Calculated properties

r2SCAN predicts that a complex of C substituting for Al and C substituting for Al (C(Al)–C(Al)) in corundum (Al2O3) (charge -2, Ci symmetry, local vibrational mode: the 4th highest of 5, shared by the defect's C and C) has a fraction of the mode's kinetic energy on one of the two C atoms of the defect of 0.29, a proportion of the vibrational mode's kinetic energy carried by the other atom of the defect's C pair of 0.29, a proportion of the vibrational mode's kinetic energy carried by an O neighbour 1.42 Å away from the C of the defect (greater share of 2 such neighbours) of 0.14, a fraction of the mode's kinetic energy on an O atom 1.42 Å from the defect's C (smaller fraction of 2 such atoms) of 0.14, a proportion of the vibrational mode's kinetic energy carried by an O neighbour 1.31 Å away from the C of the defect (greater share of 2 such neighbours) of 0.04 and a fraction of the mode's kinetic energy on an O atom 1.31 Å from the defect's C (smaller fraction of 2 such atoms) of 0.04.

r2SCAN gives N on O's site next to Zr on Sc's site in cubic Sc2O3 (Ia-3) (charge 0, C1 symmetry, local vibrational mode: the only one) a proportion of the vibrational mode's kinetic energy localised on the nitrogen of the defect of 0.63 and a vibration angle of the defect's N atom from a ⟨110⟩ direction of 9 °.

r2SCAN predicts that a complex of a P-on-In antisite and Se substituting for P (P(In)–Se(P)) in InP (charge +1, C3v symmetry, local vibrational mode: the 4th highest of 5, mostly of atoms other than the defect's P, in a phonon gap) has a mode kinetic energy fraction on the largest contributor of the 3 P neighbors 2.27 Å from the defect's P of 0.30, a fraction of the mode's kinetic energy on one P atom 2.27 Å from the defect P (2nd largest among 3 such atoms) of 0.30 and a proportion of the mode's vibrational kinetic energy localized on one P neighbor 2.27 Å from the P of the defect (3rd highest of 3 such neighbors) of 0.28.

r2SCAN predicts that a complex of B substituting for Al and Y substituting for Al (B(Al)–Y(Al)) in AlN (charge -1, Cs symmetry, local vibrational mode: the highest of 3, mainly a stretch of N-B) has a proportion of the vibrational mode's kinetic energy localised on the boron of the defect of 0.58, a fraction of the mode's kinetic energy on one N atom 1.52 Å from the defect B atom of 0.26, a proportion of the vibrational mode's kinetic energy carried by an N neighbour 1.60 Å away from the B of the defect (greater share of 2 such neighbours) of 0.03, a fraction of the mode's kinetic energy on an N atom 1.60 Å from the defect's B (smaller fraction of 2 such atoms) of 0.03 and a vibration angle of the defect's B atom with respect to the c-axis of 17 °.